First-principles data

| Crystal | Space group | Case | Method | Result | experiment |
|---|---|---|---|---|---|
| KCuHgI₄ (potassium copper mercury iodide) | P222 | - | PBE | ρ 4.006 g/cm³; average distance from each atom to its closest neighbor 2.799 Å; cell length a 6.371 Å; lattice constant b 6.416 Å; unit-cell edge length c 8.224 Å; average distance from the K site to its 4 nearest neighbors 3.455 Å | - |
| gold (Au) | - | +0.8% equibiaxial strain in (001) | PBEsol | ρ 19.23 g/cm³; average distance from each atom to its closest neighbor 2.876 Å; shortest Au–neighbor distance in the first coordination shell 2.876 Å; longest Au–neighbour distance in the first coordination sphere 2.908 Å; relative change in the (001) interplanar spacing -1.454 % | unstrained Au (Fm-3m): density 19.3 g/cm³ (pure) |
| A15 V3Pt | Pm-3n | - | PBE | ρ 10.40 g/cm³; average distance from each atom to its closest neighbor 2.475 Å; cell length a 4.808 Å; average distance from the Pt site to its 12 nearest neighbors 2.688 Å | a = 4.808 Å (cubic) |
| TaVSe₅ (tantalum vanadium selenide) | Pmc2₁ | - | PBEsol | ρ 6.234 g/cm³; average distance from each atom to its closest neighbor 2.395 Å; cell length a 4.576 Å; lattice constant b 9.259 Å; unit-cell edge length c 7.881 Å; average first-shell bond length around the Se site 2.500 Å | - |